Formula & System & Method & Remark & Principal ¹³C hyperfine coupling constant of smallest magnitude [MHz] & ¹³C hyperfine tensor eigenvalue with the second-largest absolute value [MHz] & ¹³C hyperfine tensor eigenvalue with the largest absolute value [MHz] & Core-polarization correction to the ¹³C Fermi-contact hyperfine coupling [MHz] \\
\hline
4H-carborundum & Be-Ga pair (Be_Si–Ga_Si), 4H polytype, charge 0, spin 1/2, on the hexagonal site of Si and the hexagonal site of Si, about C1 symmetry, nucleus: C with 4 Si at 1.87 to 1.91 Å, 3.06 Å from the atom with the most spin & HSE06 & not fully relaxed; probably depends on the cell's size & 0.98 & 1.08 & 21.8 & -7.96 \\